First-principles data

## Hf2CSn (R-3m)
vdW-DF2 results
N(E) within ~0.2 eV of EF: 0.471 states/eV per atom
average electron speed at the Fermi level: 5.510 10⁵ m/s

## Ti2CoIr2CuGa2 (P-4m2)
MGGAC results
N(E) within ~0.2 eV of EF: 0.546 states/eV per atom
electron spin polarization in an energy window around EF: 33.46 %
largest single-site spin moment (m_max): 1.541 μ_B

## TaW2Ru2 (I4/mmm)
HSE06 results
N(E) within ~0.2 eV of EF: 0.697 states/eV per atom

## SrLaIr (P3m1)
r2SCAN results
N(E) within ~0.2 eV of EF: 0.491 states/eV per atom
directionally averaged bare plasma frequency: 2.464 eV
ħω_p,ab: 2.404 eV
directionally averaged resistivity–mean free path product: 34.90 10⁻¹⁶ Ω m²
product of resistivity and electron mean free path in the ab plane: 40.16 10⁻¹⁶ Ω m²
c-axis resistivity–mean free path product: 27.66 10⁻¹⁶ Ω m²

## Sc₃NiZn₂ (P4/mmm)
HSE03 results
N(E) within ~0.2 eV of EF: 0.504 states/eV per atom

## Rh₂CuSn (Fm3̄m), keeping the Rh₂CuGe lattice
r2SCAN results
N(E) within ~0.2 eV of EF: 0.331 states/eV per atom
average electron speed at the Fermi level: 6.020 10⁵ m/s

## MoCu (Amm2), keeping the MoAg lattice
PBEsol results
N(E) within ~0.2 eV of EF: 0.736 states/eV per atom

## Pt₂Cu₃ (R3̄m)
PBEsol results
N(E) within ~0.2 eV of EF: 0.371 states/eV per atom
Voigt–Reuss–Hill shear modulus: 82.87 GPa
Young's modulus (Voigt–Reuss–Hill average): 220.5 GPa
elastic stiffness coefficient c11: 375.5 GPa
elastic stiffness coefficient c12: 151.8 GPa
elastic stiffness coefficient c13: 142.1 GPa

## Zr₂TiHfN₄ (P3m1)
r2SCAN results
N(E) within ~0.2 eV of EF: 0.284 states/eV per atom

## LiSmS2 (R-3m), +3.38% shear strain between [0001] and [11-20]
PBEsol results
N(E) within ~0.2 eV of EF: 2.211 states/eV per atom
average electron speed at the Fermi level: 0.550 10⁵ m/s
electron spin polarization in an energy window around EF: 100 %
largest single-site spin moment (m_max): 5.213 μ_B
strain energy per atom: 1.512 meV/atom
shear component of the stress tensor: 0.710 GPa

## TaRuPtCu (Pmmm)
LDA (VWN) results
N(E) within ~0.2 eV of EF: 0.187 states/eV per atom
average electron speed at the Fermi level: 5.032 10⁵ m/s

## TiRh5 (Cmmm), +2% uniaxial strain along [001]
r2SCAN+SOC results
N(E) within ~0.2 eV of EF: 1.030 states/eV per atom
strain energy per atom: 4.338 meV/atom
σ (uniaxial, tension positive): 4.992 GPa

## MoCo (P4/mmm), under biaxial strain of +2% in the (001) plane
PBEsol results
N(E) within ~0.2 eV of EF: 0.777 states/eV per atom
average electron speed at the Fermi level: 4.434 10⁵ m/s
strain energy per atom: 14.04 meV/atom
average in-plane normal stress (+ tensile, − compressive): 8.855 GPa

## CaAl₃Zn (I4mm), keeping the CaMg₃Zn lattice
r2SCAN results
N(E) within ~0.2 eV of EF: 0.273 states/eV per atom
directionally averaged bare plasma frequency: 4.674 eV
ħω_p,ab: 5.432 eV
intraband plasma energy for polarisation parallel to the c axis: 2.553 eV
directionally averaged resistivity–mean free path product: 21.69 10⁻¹⁶ Ω m²
product of resistivity and electron mean free path in the ab plane: 16.75 10⁻¹⁶ Ω m²

## YAuInGa₄ (P4/mmm)
HSE06 results
remark: doubtful: differences from other cells or methods may come from unequal k-meshes, smearings or other settings
N(E) within ~0.2 eV of EF: 0.320 states/eV per atom

## CoPtNi2 (P4/mmm)
SCAN results
N(E) within ~0.2 eV of EF: 0.778 states/eV per atom
average electron speed at the Fermi level: 3.613 10⁵ m/s
electron spin polarization in an energy window around EF: -63.60 %
largest single-site spin moment (m_max): 2.103 μ_B